DFT results

Compound, Space group, System, Theory, Remark, Result
Ba2SrIn, P4/mmm, "Eu substitutional on Sr (Eu_Sr), 1 in 8", HSE, -, electronic DOS in a window of about ±0.4 eV centered on the Fermi energy 0.830 states/eV per atom; spin polarisation of the electronic states near the Fermi level 1.14 %; M_tot per cell 7.253 Bohr magnetons; maximum spin magnetic moment on a single atom 7.195 Bohr magnetons
LiGe2As3, Imm2, -, GGA-PBEsol, -, Debye temperature from elastic constants 255.3 K
Cd2Sn3ZnO6, Cm, "neutral interstitial F (F_i), 24-atom cell, from the pure elements", HSE06+D3(BJ), doubtful: it includes the strain energy of another functional's geometry, formation energy -2.9 eV
Sr2LaF8, Immm, "(001) surface, 6.1 Å film", PET-MAD-S 1.6 (machine-learned potential), -, surface energy γ 0.8 J m⁻²
FePt6Cu, Fm-3m, "neutral Fe on the Cu site (Fe_Cu), 32-atom cell", PBEsol+DMFT, not the ground state, highest long-lived on-site d-electron moment in the paramagnetic (PM) phase 2.942 Bohr magnetons; instantaneous d-shell moment (maximum over sites) 3.074 Bohr magnetons
Ta3TiC4, -, "slab cut parallel to the (11-20) plane, about 8 Å thick ({110} on the underlying cubic axes), with Nb for the outermost Ta", GGA-PBEsol, -, mean NN distance 2.116 angstrom; distance between the outermost atomic planes 6.284 angstrom; substituent–host nearest-neighbor distance in the film 2.076 angstrom
wolframite-type MgMoO4, P2/c, "(010) surface, 17.1 Å film", r²SCAN, -, E_vac − E_CBM 4.1 eV
CoI3, C2/m, "sheet, 3 layers", LDA, doubtful, CBM effective mass 2.61 m₀
Ag4Al, I4/m, -, GGA-PBEsol, -, volume 16 Å³/atom
orthorhombic Cu3AsS4, -, "Cd substitutional on As (Cd_As), 1 in 4", GGA-PBEsol, -, electronic DOS in a window of about ±0.4 eV centered on the Fermi energy 0.420 states/eV per atom
Rb4CdZnSn2, C2/m, "Cu substitutional on Zn (Cu_Zn), 1 in 4", LDA, doubtful: it includes the strain energy of another functional's geometry, substitution energy 0.9 eV
MgTiCuIn, P4mm, "(110) surface, 10.7 Å film", BLYP, doubtful: it includes the strain energy of another functional's geometry, surface energy γ 0.6 J m⁻²
Cd2ZnTe3, C2, "(100) surface, 6.7 Å film", HISS+SOC, -, calculated smallest valence-to-conduction band gap at the same k-point 2.512 eV
Pt3Cu4, C2/m, "(100) surface, 10.4 Å film", SCAN+rVV10, -, electronic DOS in a window of about ±0.2 eV centered on the Fermi energy 0.609 states/eV per atom
In2Al6As6BiSb, Cm, -, PET-MAD-S 1.6+D3(BJ) (machine-learned potential), -, volume 26 Å³/atom
theta-alumina, -, "Re substitutional on Al (Re_Al) (4-fold site), 4.17% Re", HSE, -, lattice parameter a 11.65 angstrom; b 2.902 angstrom; c-axis length 5.746 angstrom; mean distance between the dopant and its 4 nearest neighbours 2.003 angstrom; change in average atomic volume 0.500 %